Simulation summary

Compound; Symmetry; System; Method; Remark; Result
fergusonite TaLuO4; #15; n-type conduction; HSE06 + spin-orbit coupling; -; "thermopower at 300 K for a doping level of 1e+18 cm⁻³ -637 uV/K; thermopower at 300 K for a doping level of 1e+19 cm⁻³ -440 uV/K; thermopower at 300 K for a doping level of 1e+20 cm⁻³ -252 uV/K; thermopower at 300 K for a doping level of 1e+21 cm⁻³ -94 uV/K"
α-Zn3BO7P; -; n-type conduction; r2SCAN + spin-orbit coupling; -; "thermopower at 300 K for a doping level of 1e+18 cm⁻³ -389 uV/K; thermopower at 300 K for a doping level of 1e+19 cm⁻³ -200 uV/K; thermopower at 300 K for a doping level of 1e+20 cm⁻³ -62 uV/K"
NbScS4; #12; hole carriers; HSE06 + spin-orbit coupling; -; "thermopower at 300 K for a doping level of 1e+18 cm⁻³ 539 uV/K; thermopower at 300 K for a doping level of 1e+19 cm⁻³ 346 uV/K; thermopower at 300 K for a doping level of 1e+20 cm⁻³ 159 uV/K; thermopower at 300 K for a doping level of 1e+21 cm⁻³ 45 uV/K"
BiSe2; #12; n-type conduction; r2SCAN + spin-orbit coupling; The undoped crystal's own electrons and holes change the coefficient by 10 μV/K or more up to 10¹⁹ per cm³ at 900 K, and the second set's often at heavier doping and lower temperature too. Those values hang on the gap, and on giving electrons and holes the same relaxation time. r2SCAN usually makes a gap too narrow. HSE06 gives these bands a gap of 0.99 eV; "thermopower at 300 K for a doping level of 1e+18 cm⁻³ -337 uV/K; thermopower at 300 K for a doping level of 1e+19 cm⁻³ -174 uV/K; thermopower at 300 K for a doping level of 1e+20 cm⁻³ -105 uV/K; thermopower at 300 K for a doping level of 1e+21 cm⁻³ -33 uV/K"
Li2TeO4; #91; n-type conduction; r2SCAN + spin-orbit coupling; -; "thermopower at 300 K for a doping level of 1e+18 cm⁻³ -433 uV/K; thermopower at 300 K for a doping level of 1e+19 cm⁻³ -240 uV/K; thermopower at 300 K for a doping level of 1e+20 cm⁻³ -85 uV/K; thermopower at 300 K for a doping level of 1e+21 cm⁻³ -21 uV/K"
AgBi2InS5; Cmc21; holes; r2SCAN + spin-orbit coupling; The undoped crystal's own electrons and holes change the coefficient by 10 μV/K or more up to 10¹⁸ per cm³ at 900 K, and the second set's often at heavier doping and lower temperature too. Those values hang on the gap, and on giving electrons and holes the same relaxation time. r2SCAN usually makes a gap too narrow. HSE06 gives these bands a gap of 1.51 eV; "thermopower at 300 K for a doping level of 1e+18 cm⁻³ 552 uV/K; thermopower at 300 K for a doping level of 1e+19 cm⁻³ 356 uV/K; thermopower at 300 K for a doping level of 1e+20 cm⁻³ 177 uV/K; thermopower at 300 K for a doping level of 1e+21 cm⁻³ 51 uV/K"
LiP5; Pna21; holes; HSE06 + spin-orbit coupling; -; "thermopower at 300 K for a doping level of 1e+18 cm⁻³ 559 uV/K; thermopower at 300 K for a doping level of 1e+19 cm⁻³ 363 uV/K; thermopower at 300 K for a doping level of 1e+20 cm⁻³ 177 uV/K; thermopower at 300 K for a doping level of 1e+21 cm⁻³ 49 uV/K"
NiN2Se2; #12; n-type conduction; HSE06 + spin-orbit coupling; -; "thermopower at 300 K for a doping level of 1e+18 cm⁻³ -577 uV/K; thermopower at 300 K for a doping level of 1e+19 cm⁻³ -483 uV/K; thermopower at 300 K for a doping level of 1e+20 cm⁻³ -290 uV/K; thermopower at 300 K for a doping level of 1e+21 cm⁻³ -120 uV/K"
ZnSr2TeO6; #12; n-type conduction; HSE06 + spin-orbit coupling; -; "thermopower at 300 K for a doping level of 1e+18 cm⁻³ -356 uV/K; thermopower at 300 K for a doping level of 1e+19 cm⁻³ -171 uV/K; thermopower at 300 K for a doping level of 1e+20 cm⁻³ -49 uV/K"
Be5Te3Se2; #119; hole carriers; HSE06 + spin-orbit coupling; -; "thermopower at 300 K for a doping level of 1e+18 cm⁻³ 373 uV/K; thermopower at 300 K for a doping level of 1e+19 cm⁻³ 193 uV/K; thermopower at 300 K for a doping level of 1e+20 cm⁻³ 84 uV/K; thermopower at 300 K for a doping level of 1e+21 cm⁻³ 33 uV/K"
WNb2Ba4O12; #160; hole carriers; r2SCAN + spin-orbit coupling; The holes are so heavy that they may hop rather than move in bands, which the calculation assumes; "thermopower at 300 K for a doping level of 1e+18 cm⁻³ 798 uV/K; thermopower at 300 K for a doping level of 1e+19 cm⁻³ 600 uV/K; thermopower at 300 K for a doping level of 1e+20 cm⁻³ 402 uV/K; thermopower at 300 K for a doping level of 1e+21 cm⁻³ 202 uV/K"
Al2Zn3S6; #146; hole carriers; HSE06 + spin-orbit coupling; -; "thermopower at 300 K for a doping level of 1e+18 cm⁻³ 611 uV/K; thermopower at 300 K for a doping level of 1e+19 cm⁻³ 413 uV/K; thermopower at 300 K for a doping level of 1e+20 cm⁻³ 218 uV/K; thermopower at 300 K for a doping level of 1e+21 cm⁻³ 60 uV/K"
Ba2YInSe5; Cmc21; holes; HSE06 + spin-orbit coupling; -; "thermopower at 300 K for a doping level of 1e+18 cm⁻³ 477 uV/K; thermopower at 300 K for a doping level of 1e+19 cm⁻³ 286 uV/K; thermopower at 300 K for a doping level of 1e+20 cm⁻³ 134 uV/K; thermopower at 300 K for a doping level of 1e+21 cm⁻³ 37 uV/K"
TiCaSi2O7; #5; hole carriers; HSE06 + spin-orbit coupling; -; "thermopower at 300 K for a doping level of 1e+18 cm⁻³ 661 uV/K; thermopower at 300 K for a doping level of 1e+19 cm⁻³ 464 uV/K; thermopower at 300 K for a doping level of 1e+20 cm⁻³ 272 uV/K; thermopower at 300 K for a doping level of 1e+21 cm⁻³ 120 uV/K"
rhombohedral NdOF; -; hole carriers; HSE; -; "thermopower at 300 K for a doping level of 1e+18 cm⁻³ 709 uV/K; thermopower at 300 K for a doping level of 1e+19 cm⁻³ 511 uV/K; thermopower at 300 K for a doping level of 1e+20 cm⁻³ 312 uV/K; thermopower at 300 K for a doping level of 1e+21 cm⁻³ 119 uV/K"
Ag2PO3F; #15; n-type conduction; r2SCAN + spin-orbit coupling; -; "thermopower at 300 K for a doping level of 1e+18 cm⁻³ -399 uV/K; thermopower at 300 K for a doping level of 1e+19 cm⁻³ -209 uV/K; thermopower at 300 K for a doping level of 1e+20 cm⁻³ -67 uV/K"
Li2Sb; P-62c; holes; r2SCAN + spin-orbit coupling; The undoped crystal's own electrons and holes change the coefficient by 10 μV/K or more up to 10²¹ per cm³ at 300 K, up to 10²¹ at 600 K and up to 10²¹ at 900 K, and the second set's often at heavier doping and lower temperature too. Those values, of which some even have their sign reversed, hang on the overlap, and on giving electrons and holes the same relaxation time. r2SCAN can close a real gap. HSE06 gives these bands no gap; "thermopower at 300 K for a doping level of 1e+18 cm⁻³ 9 uV/K; thermopower at 300 K for a doping level of 1e+19 cm⁻³ 9 uV/K; thermopower at 300 K for a doping level of 1e+20 cm⁻³ 11 uV/K; thermopower at 300 K for a doping level of 1e+21 cm⁻³ -3 uV/K"
portlandite CaO2H2; -; hole carriers; HSE06 + spin-orbit coupling; -; "thermopower at 300 K for a doping level of 1e+18 cm⁻³ 686 uV/K; thermopower at 300 K for a doping level of 1e+19 cm⁻³ 488 uV/K; thermopower at 300 K for a doping level of 1e+20 cm⁻³ 294 uV/K; thermopower at 300 K for a doping level of 1e+21 cm⁻³ 120 uV/K"
C4H12F2Ga2N2O8P2; #2; hole carriers; HSE06 + spin-orbit coupling; The holes are so heavy that they may hop rather than move in bands, which the calculation assumes; "thermopower at 300 K for a doping level of 1e+18 cm⁻³ 769 uV/K; thermopower at 300 K for a doping level of 1e+19 cm⁻³ 571 uV/K; thermopower at 300 K for a doping level of 1e+20 cm⁻³ 372 uV/K; thermopower at 300 K for a doping level of 1e+21 cm⁻³ 174 uV/K"
HfP2O6F2; #164; n-type conduction; r2SCAN + spin-orbit coupling; -; "thermopower at 300 K for a doping level of 1e+18 cm⁻³ -558 uV/K; thermopower at 300 K for a doping level of 1e+19 cm⁻³ -362 uV/K; thermopower at 300 K for a doping level of 1e+20 cm⁻³ -178 uV/K; thermopower at 300 K for a doping level of 1e+21 cm⁻³ -36 uV/K"
Al3YO6; #15; n-type conduction; HSE06 + spin-orbit coupling; -; "thermopower at 300 K for a doping level of 1e+18 cm⁻³ -397 uV/K; thermopower at 300 K for a doping level of 1e+19 cm⁻³ -207 uV/K; thermopower at 300 K for a doping level of 1e+20 cm⁻³ -66 uV/K"
θ-Al2O3; #12; n-type conduction; r2SCAN + spin-orbit coupling; -; "thermopower at 300 K for a doping level of 1e+18 cm⁻³ -374 uV/K; thermopower at 300 K for a doping level of 1e+19 cm⁻³ -186 uV/K; thermopower at 300 K for a doping level of 1e+20 cm⁻³ -55 uV/K"
MoSrBa2O6; #12; hole carriers; r2SCAN + spin-orbit coupling; -; "thermopower at 300 K for a doping level of 1e+18 cm⁻³ 676 uV/K; thermopower at 300 K for a doping level of 1e+19 cm⁻³ 479 uV/K; thermopower at 300 K for a doping level of 1e+20 cm⁻³ 288 uV/K; thermopower at 300 K for a doping level of 1e+21 cm⁻³ 137 uV/K"
t-ZrO2; -; n-type conduction; HSE06 + spin-orbit coupling; -; "thermopower at 300 K for a doping level of 1e+18 cm⁻³ -484 uV/K; thermopower at 300 K for a doping level of 1e+19 cm⁻³ -289 uV/K; thermopower at 300 K for a doping level of 1e+20 cm⁻³ -117 uV/K; thermopower at 300 K for a doping level of 1e+21 cm⁻³ -36 uV/K"